## Ta<sub>6</sub>Ir<sub>2</sub>Pt<sub>5</sub>Sn<sub>7</sub> (C2), element: Pt
r²SCAN, initial state alone results
mean initial-state estimate of the Pt 4f7/2 binding energy: 71.68 eV
range of the initial-state estimates of Pt 4f7/2 over the sites: 0.45 eV